Calculated properties

HSE run on bismuth orthotantalate (BiTaO₄) [No. 88] finished: formation energy = -2.22 eV per atom
GGA-PBEsol run on Pd2AgSn2 [P-3m1] finished: volume per atom = 19.3 Å^3/atom
GGA-PBEsol run on Ti₂HfCN₂ [No. 44], on the lattice of Ti2NbCN2 finished: electron-phonon mass enhancement parameter λ = 0.497, average distance an electron travels between collisions at room temperature = 6.548 nm
r²SCAN run on ordered BaSe₀.₇₅Te₀.₂₅ [No. 139], +1% uniaxial strain along [110] finished: volume per atom = 38.8 Å^3/atom
TASK run on Hg3Zn2Se2Te3 [Imm2] (remark: doubtful: the gap is so narrow that the bands may be inverted) finished: reciprocal of the direction-averaged inverse hole effective mass = 0.087 m0
r2SCAN+D3(BJ)-ATM run on Ba₄Y₃LuO₁₀ [No. 8] finished: volume per atom = 18.3 Å^3/atom
GGA-PBEsol run on ScInGa₂N₄ [No. 166], +1.2% biaxial strain in the (0001) plane finished: calculated minimum direct band gap = 1.747 eV
r²SCAN run on Ba₃Sr₃P₃I₂Cl [No. 8] finished: volume per atom = 36.3 Å^3/atom
GGA-PBEsol run on ScCu₄Cd [No. 216], on the lattice of ScCu4In finished: DOS within ~0.2 eV of E_F = 0.513 states/eV per atom
r2SCAN+SOC run on Ti2ZnAl [P4/mmm] finished: DOS within ~0.2 eV of E_F = 0.882 states/eV per atom, average band velocity magnitude at E_F = 3.021 10⁵ m/s
GGA-PBEsol run on Ti3Ir2AgGaAl2 [Amm2] finished: lowest q = 0 optical phonon frequency ν_opt (minus sign if imaginary) = 86.39 cm^-1
DFT-LDA run on Ir₁₀NiAg [No. 139] finished: calculated energy band gap = 0.00 eV
PET-OMat-S (machine-learned potential) run on ordered Mg₀.₂₅Zn₀.₇₅S [No. 25] finished: direction-averaged lattice contribution to the thermal conductivity at room temperature = 13.99 W/m-K, average lattice thermal conductivity of the isotopically pure crystal at room temperature = 14.43 W/m-K
GGA-PBEsol run on chromium(IV) oxide (CrO₂) [No. 225], on the lattice of WO2 finished: lowest q = 0 optical phonon frequency ν_opt (minus sign if imaginary) = 228.6 cm^-1
LAK run on LaLuH₄ [No. 123], 1 + 1 superlattice finished: calculated energy band gap = 0.00 eV
DFT-LDA run on Y₂CuIn [No. 225] finished: DOS within ~0.2 eV of E_F = 0.914 states/eV per atom, average band velocity magnitude at E_F = 2.015 10⁵ m/s, Voigt–Reuss–Hill shear modulus = 29.71 GPa, Hill-averaged Young's modulus = 78.96 GPa, second-order elastic constant C11 = 103.6 GPa, second-order elastic constant C12 = 63.65 GPa